compound & space group & functional & result \\
\hline
CNNbTa & P3m1, No. 156 & PBEsol & formation energy -0.41 eV/atom \\
CNV₂ & P6̄m2, No. 187 & optB88-vdW & density of states within about 0.2 eV of the Fermi energy 0.589 states/eV per atom; average Fermi velocity 3.887 10⁵ m/s; Voigt–Reuss–Hill shear modulus 101.3 GPa; modulus of elasticity (Hill average) 268.5 GPa; isotropic Poisson ratio (VRH) 0.326; polycrystalline longitudinal sound velocity 8.741 km s⁻¹ \\